Formula, System, Functional, Remark, Result
amorphous In-Ga oxide (In:Ga = 1:2), "O atom (bonded to 3 Ga; 3.31 Å from the defect) at an O vacancy holding two H (charge +2; as one H on metal and a hydroxyl; the missing O was bonded to 2 In and 1 Ga; nearest metals Ga at 1.9 Å, In at 2.3 Å, In at 2.4 Å, In at 3.4 Å and Ga at 3.5 Å)", r2SCAN, such values missed their lab check; a learned potential made the glass; includes a lasting rearrangement of the glass, nuclear quadrupole coupling constant C_Q of ¹⁷O 6.45 MHz; electric field gradient asymmetry parameter 0.26
amorphous In-Ga oxide (In:Ga = 1:5), "O atom (bonded to 1 In and 2 Ga at 1.87 to 2.08 Å), defect-free, quenched sample 6", HSE06 on r2SCAN geometries, such values missed their lab check; a learned potential made the glass, nuclear quadrupole coupling constant C_Q of ¹⁷O 4.93 MHz
amorphous In-Zn-O with In:Zn = 1:1, "O atom (bonded to 3 In and 1 Zn at 1.93 to 2.29 Å), pristine, quenched model 7", r2SCAN, such values missed their lab check; a learned potential made the glass, nuclear quadrupole coupling constant C_Q of ¹⁷O 2.24 MHz; electric field gradient asymmetry parameter 0.87
amorphous Ga-Zn-O with Ga:Zn = 1:1, "O atom (neighbours Ga at 1.86 Å (which has 4 O), Ga at 1.86 Å (5 O), Zn at 2.21 Å (4 O), Zn at 2.27 Å (5 O); 2.61 Å from the defect) at an O vacancy (charge +2; the missing O was bonded to 2 Ga and 1 Zn; nearest metals Zn at 1.5 Å, Ga at 2.1 Å, Ga at 2.9 Å, Zn at 3.1 Å and Ga at 3.3 Å)", LAK on r2SCAN geometries, "such values missed their lab check; a learned potential made the glass; includes a lasting rearrangement of the glass; the sign means little, as η is near 1", nuclear quadrupole coupling constant C_Q of ¹⁷O 3.48 MHz; electric field gradient asymmetry parameter 0.95